Task: estimate the r2SCAN result for Li_{Al} in wurtzite aluminum nitride (P6₃mc) (charge -2, atom: N with 3 Al at 1.81 to 1.82 Å and 1 Li at 2.02 Å, 2.0 Å from the defect).
Answer: ground-state Bader charge of N -2.35 e and N Bader charge variation ΔQ with respect to the perfect lattice 0.05 e

Q: What does r²SCAN on r²SCAN+rVV10 geometries give for a surface N atom (bonded to 3 Si, and to Al of the adsorbate; 0.1 Å below the adsorbate-free surface's top heavy atom) beside reacted AlMe2Cl (split into CH3Al (on N), CH3 (on Si) and Cl (on Si)) on bare β-Si₃N₄ (10-10) surface (at a coverage of 0.76/nm²) (remark: other products may be lower)?
A: The ground-state Bader charge of N is -2.34 e and the final-state partial charge on N from Bader analysis, including the charge of the core hole is -1.75 e.

Task: estimate the r²SCAN on r²SCAN+rVV10 geometries result for a surface N atom (bonded to 5 Ti, and to Si of the adsorbate; 0.3 Å above the adsorbate-free surface's top heavy atom) beside the adsorbed product of the step SiMe3(NMe2) → SiMe3* + NMe2* on bare, unpassivated (100) TiN (at a coverage of 0.86/nm²) (remark: the product may have lower forms).
Answer: ground-state Bader charge of N -2.09 e and final-state partial charge on N from Bader analysis, including the charge of the core hole -1.67 e

Q: What does r²SCAN on r²SCAN+rVV10 geometries give for an N atom (in C9H24N3Zr; bonded to 2 C and Zr; N-C 1.45 to 1.47 Å, N-Zr 2.12 Å) of reacted Zr(NEtMe)4 (split into C9H24N3Zr (on O and Si) and C3H8N (on Si)) on dehydrated amorphous SiO₂ with strained, exposed Si sites and 1.4 free OH/nm² (at a coverage of 0.69/nm²) (remark: one small patch, and a learned potential made the glass; the surface is metastable, as it has a lower form; other products may be lower)?
A: The ground-state Bader charge of N is -1.28 e, the final-state partial charge on N from Bader analysis, including the charge of the core hole is -1.21 e and the core-hole-induced increase in the adsorbate's Bader electron count (overestimates CT) is 0.16.

Q: What does r²SCAN on r²SCAN+rVV10 geometries give for an N atom (in C6H18N3Sn; bonded to 2 C and Sn) of reacted Sn(NMe2)4 (split into C6H18N3Sn (on Ru) and C2H6N (on Ru)) on clean (0001) surface of ruthenium (at a coverage of 0.99/nm²) (remark: other products may be lower)?
A: The ground-state Bader charge of N is -1.26 e.